First-principles data

RPBE//r2SCAN+rVV10 predicts that an inhibitor layer of butanethiol (bound by BuSH → C4H9S* + ½ H2) on bare Cu(111) (1.48 nm² cell) (remark: r2SCAN+rVV10 missed its lab check on layers' densities and losses) has a differential reaction energy per molecule between coverages of 4 and 4.7 nm⁻² of -0.47 eV, a differential reaction energy per molecule between coverages of 4.7 and 5.4 nm⁻² of 0.47 eV, a differential reaction energy per molecule between coverages of 5.4 and 6.1 nm⁻² of 0.62 eV and a differential reaction energy per molecule between coverages of 6.1 and 6.7 nm⁻² of 5.07 eV. rev-vdW-DF2 predicts that cyclo[C(CH2CH3)(SiCl3)CHCHCHCH] adsorbed on Ni/Si-terminated NiSi(010) (axes b < a < c) (remark: this method missed its lab check on binding energies) has a harmonic free energy of adsorption at 10 Pa and 200 °C of -0.56 eV, a harmonic free energy of adsorption at 10 Pa and 300 °C of -0.24 eV and a harmonic free energy of adsorption at 10 Pa and 400 °C of 0.08 eV. HSE06 hybrid DFT gives wurtzite GaN with Y on 25% of the cation sites (stress-free, one quasi-random Ga36Y12N48 cell) (remark: the same calculation in r2SCAN+rVV10 missed its lab check) an optical dielectric constant normal to the c-axis of 5.48 and an electronic contribution-only relative permittivity ε∞,33, 3 ∥ c of 5.54. ωB97X-D3(BJ) gives gaseous AlH(tBu)⁻ (singlet, anion of: (tert-butyl)hydridoaluminium) a center–ligand internuclear distance R(Al–H) of 1.702 Å, a center–ligand internuclear distance R(Al–C) of 2.078 Å and a C–Al–H interatomic angle of 95 deg. r2SCAN+rVV10 predicts that vacancy-compensated Ca-doped Pca2₁ HfO2, Ca on 6.25% of cation sites and vacancies on 3.12% of O sites ((111) film at 0% biaxial strain, one quasi-random Hf30Ca2O62 cell) has a crystallographic density of 9.963 g cm⁻³ and an effective polar phonon wavenumber of 304 cm-1. ωB97M-V//r2SCAN+rVV10 gives the reaction [C2H3O2]* + Ru(chd)(CO)3 → [C2H3O2]Ru(chd)(CO)2* + CO (Ru(chd)(CO)3 = tricarbonyl(1,3-cyclohexadiene)ruthenium) at a full inhibitor layer of acetic acid (bound by AcOH + OH* → C2H3O2* + H2O; 3.4 per nm²), less one molecule per cell, on amorphous SiO2 surface with an OH density of 4.1 nm⁻² (1.45 nm² cell) (remark: not checked against measurements; from a constrained structure, not a true saddle; one patch of a glass that a learned potential made; the slab has a lower form) a transition-state energy relative to the separated reactants of 0.94 eV and an Ea from the adsorbed state of 1.70 eV. r2SCAN meta-GGA gives Ti substituting for Si at the coincidence interface of C54 TiSi2(001) with Si-terminated 3C-SiC(111) (substituting for Si 3.2 Å from the interface plane, one antisite atom per 0.59 nm², matched at 3:7 surface cells, rotated by 10.7°, SiC strained by 1.6% and 1%, with a the shortest axis and c the longest) (remark: not checked against measurements; an idealized interface, with no sites tried inside the SiC) an energy change on moving the solute from a substitutional site in bulk TiSi2 to the segregation site of -1.26 eV. r2SCAN+rVV10 predicts that Al-doped layered hexagonal Ga0.75Sc0.25N (25% of cation sites, layers held flat) (stress-free, one quasi-random Ga24Sc12Al12N48 cell) (remark: not checked against measurements) has an energy difference from the wurtzite phase, E − E_wurtzite of 222.9 meV per formula unit. PBEsol on rescaled r2SCAN geometries predicts that a freestanding 1.07 nm thick membrane with (001) surface orientation, made of Si2 Ti1 (Fddd, No. 70) (with a the shortest axis and c the longest, 5 atomic layers, with 5.1 H atoms/nm² adsorbed in an ordered layer on the top face) (remark: this method missed its lab check on elements' work functions) has a work function Φ averaged over both faces of 3.88 eV. r2SCAN+rVV10//rev-vdW-DF2 gives NH3 on Mo(321) (1.11 nm² cell) (remark: a forced packing, past saturation) an average E_ads at 10.8 adsorbates/nm², negative for exothermic adsorption of -0.54 eV. r2SCAN with spin–orbit coupling + Boltzmann transport with a constant mean free path predicts that Rh3 Sn5 Y2 (Cmc21, No. 36) (r2SCAN structure, axes a < c < b) (remark: the same calculation in r2SCAN missed its lab check; so anisotropic that a polycrystal's value can lie far from the mean) has a weak-field ordinary Hall coefficient at 295 K with the magnetic field along the a axis of 9.90 ×10⁻¹⁰ m³/C, a normal Hall coefficient at 295 K (low field along b, negative for n-type conduction) of 4.20 ×10⁻¹⁰ m³/C, an ordinary weak-field Hall coefficient at 295 K with the field along the c axis (negative for electron-like carriers) of 4.09 ×10⁻¹⁰ m³/C and a direction-averaged initial slope dρ_H/dB of the ordinary Hall resistivity at 295 K (negative if electron-like) of 6.07 ×10⁻¹⁰ m³/C. harmonic transition-state theory on optB88-vdW//rev-vdW-DF2 predicts that the reaction Ru(chd)(CO)3* → Ru(CO)3* + chd* on Ru(10-15) (chd: 1,3-cyclohexadiene) (remark: the same calculation in rev-vdW-DF2 missed its lab check on barriers; it probably has a faster way to split; DFT didn't follow the whole path) has a log10 of the rate constant of the forward reaction in s⁻¹ at 200 °C of 6.5, a log10 of the rate constant of the forward reaction in s⁻¹ at 300 °C of 7.7, a log10 of the rate constant of the forward reaction in s⁻¹ at 400 °C of 8.6, a log10 of the reverse rate constant in s⁻¹ at 300 °C, per site at unit coverages of -10.8 and a log10 of the reactive uptake coefficient per gas-surface collision at T = 300 °C of 0.0. r2SCAN meta-GGA gives the N_O defect in amorphous InGaZnO4 (at an O site originally bonded to Ga at 2.02 Å, In at 2.11 Å, In at 2.16 Å, In at 2.29 Å) (remark: a learned potential made the glass; not checked against measurements, and a related check on crystals missed; a single hole may be bound too weakly; one site in one model; includes a lasting rearrangement of the glass) an effective correlation energy U of -0.16 eV. r2SCAN on HSE06 geometries gives the point defect B_{i} in monoclinic HfO2 (P21/c, No. 14) (charge 0, spin 1/2, about C1 symmetry, nucleus: O with 1 B at 1.48 Å and 3 Hf at 2.10 to 2.21 Å, 1.48 Å from the atom with the most spin) (remark: this charge is never the stable one) an electric quadrupole interaction constant eQV_zz/h of O-17 of -3.02 MHz and a net unpaired spin inside the atomic Voronoi polyhedron of 0.051 electrons. CCSD(T)//ωB97X-D3(BJ) predicts that the gas-phase dissociative electron attachment e⁻ + SiF2(SH) → SiF(SH)⁻ + F (remark: not checked against measurements) has a thermochemical threshold at 0 K of 4.04 eV. one-shot HSE06 on r2SCAN+rVV10 orbitals and geometries predicts that a free-standing (101) film of 8 cation layers cut from polar orthorhombic (Pca21) ZrO2 (polar axis c, with 1 × (O replaced by NH) on each face per 37 Å² cell) (remark: not checked against measurements) has a ΔE_bulk of the parent phase relative to the m-phase (P21/c) of 62.4 meV per cation. PBE0-D3(BJ)//ωB97X-D3(BJ) gives gaseous GaMe2(Me-amd) (name: (N,N'-dimethylacetamidinato)dimethylgallium) (remark: not checked against measurements) an IP_vert of 7.56 eV and an IP_ad of 7.25 eV. r2SCAN meta-GGA gives HfO2 in the antipolar Pbca structure, dual-substituted on the cation sublattice with 12.5% Ga and 12.5% Nb (stress-free, one quasi-random Hf24Ga4Nb4O64 cell) (remark: not checked against measurements) a pseudocubic lattice parameter, shortest axis of 4.960 Å, a length of the middle pseudocubic axis of 5.028 Å and a longest pseudocubic lattice parameter of 5.180 Å. r2SCAN+rVV10 gives the reaction [C6H5S]* + Ru(EtCp)2 → EtCp* + [C6H5S]Ru(EtCp) (Ru(EtCp)2 = bis(ethylcyclopentadienyl)ruthenium) at a full inhibitor layer of benzenethiol (bound by PhSH → C6H5S* + ½ H2; 2.8 per nm²), less one molecule per cell, on clean (100)-oriented TiN surface (1.78 nm² cell) (remark: not checked against measurements; a lower path may exist; from a constrained structure, not a true saddle; its electronic state is in doubt) an Ea from the adsorbed state of 3.20 eV. RPBE on r2SCAN+rVV10 geometries gives a shorted capacitor of tetragonal (P4mm) BaTiO3 (001) between Co-ended CoAl(001) electrodes (16 cation planes thick, ending in TiO2 below and BaO above, CsCl-type CoAl strained to fit the film, abrupt single-domain model, polarized toward the top interface) (remark: not checked against measurements; carriers spilled into the film in r2SCAN+rVV10, so barriers and fields reflect a pinned band edge, not the interface) an out-of-plane internal field E_int in the film (positive if parallel to the polarization) of -2.0 MV/cm. rev-vdW-DF2//r2SCAN+rVV10 gives the etch step (*Si)SiH2F + HF(g) + H2O(g) → *SiH + H2O(g) + SiH2F2(g) (HF breaking the last Si-Si back bond, with H2O as the proton's relay) on Si(111), with one H on each top Si atom (1.15 nm² cell) (remark: not checked against measurements) a ΔE_ads of the co-adsorbed reactant pair (negative if favorable) of -0.77 eV, a ΔE (separated reactants → separated products) of -1.15 eV, a ΔE (separated reactants → adsorbed products) of -1.53 eV and an E_des (both gaseous products together) of 0.38 eV. HSE06-D3(BJ)//r2SCAN+rVV10 gives the reaction Zr(CH3)2* + F* + CH4(g) → Zr(CH3)3* + HF(g) at a top Zr atom (originally bonded to 6 F) on β-ZrF4 (100) surface (1.54 nm² cell) (remark: not checked against measurements) a ΔE of ligand uptake of 2.96 eV. HSE06 hybrid DFT gives the point defect C_{O} in Mg1 O1 (charge 0, spin 1, about D3d symmetry) a sum of C atomic spin populations of 1.44 electrons, a sum of Mg atomic spin populations of 0.27 electrons and a sum of O atomic spin populations of 0.29 electrons. scalar-relativistic PBE0 gives the Rh + Lu system (two neutral atoms in free space) (lowest electronic state found, spin-unrestricted) (remark: unlike r2SCAN's) a Nα − Nβ at R = 0.8 Å of 0.00.